DFT-PBEsol gives a (100) slab of SrAuP (strontium gold phosphide) (space group No. 119) (6.4-Å-thick slab) a surface energy per unit area of 1.0 J/m². r2SCAN+SOC gives a (11-20) slab of PdSnSe2 (palladium tin selenide) (space group No. 166) (7.9-Å-thick slab) a surface energy per unit area of 0.4 J/m². WC gives the (110) surface of Pd5Au4Bi (space group P4/mmm) (4.7 Å film) (remark: doubtful: it includes the strain energy of another functional's geometry) a surface energy per unit area of 1.2 J/m². DFT-HSE06 predicts that Mn2NPY(100) surface (space group No. 63) (3.6-Å-thick slab) (remark: doubtful: it includes the strain energy of another functional's geometry) has a surface energy per unit area of 0.8 J/m². DFT-PBEsol predicts that a (11-20) slab of Ca-Mg-Y compound Ca3Mg4Y2 (space group No. 164) (11.0-Å-thick slab) has a surface energy per unit area of 0.8 J/m². r2SCAN+rVV10 predicts that a (10-10) slab of RhNi2Te6 (rhodium nickel telluride) (space group No. 162) (11.6-Å-thick slab) has a surface energy per unit area of 0.9 J/m². optB86b-vdW predicts that a (001) slab of ZnTiO3 (zinc titanium oxide) (space group No. 2) (10.0-Å-thick slab) (remark: doubtful: it includes the strain energy of another functional's geometry) has a surface energy per unit area of 0.7 J/m². DFT-HSE06 predicts that a (101) slab of W-Mo compound WMo6 (space group No. 139) (9.3-Å-thick slab) (remark: doubtful: it includes the strain energy of another functional's geometry) has a surface energy per unit area of 3.7 J/m². DFT-PBEsol gives the (100) surface of TaWN (space group P4/nmm) (9.2 Å film) a surface energy per unit area of 3.7 J/m². DFT-HSE06 predicts that ordered In0.8Al0.2P0.2Sb0.8(100) surface (space group No. 44) (8.9-Å-thick slab) has a surface energy per unit area of 0.4 J/m². PET-MAD-S 1.6 (machine-learned potential) predicts that Na(111) surface (space group No. 229) (9.6-Å-thick slab) has a surface energy per unit area of 0.3 J/m². In the lab, Na (Im-3m) shows a mean surface energy of 0.28 J/m². DFT-PBEsol predicts that a (10-10) slab of Zr-Co-Zn compound ZrCoZn (space group No. 189) (5.9-Å-thick slab) has a surface energy per unit area of 2.2 J/m². r2SCAN+rVV10 gives the (100) surface of UO3 (space group P212121) (13.0 Å film) a surface energy per unit area of 1.0 J/m². DFT-PBEsol gives a (100) slab of Hf3NiGe2 (hafnium nickel germanide) (space group No. 62) (15.9-Å-thick slab) a surface energy per unit area of 2.0 J/m². WC predicts that the (100) surface of ScAlO3 perovskite (space group Pnma) (10.4 Å film) (remark: doubtful: it includes the strain energy of another functional's geometry) has a surface energy per unit area of 1.7 J/m². DFT-HSE06 gives a (001) slab of Ni-In-Sn compound Ni8InSn2 (space group No. 71) (16.4-Å-thick slab) (remark: doubtful: it includes the strain energy of another functional's geometry) a surface energy per unit area of 1.8 J/m².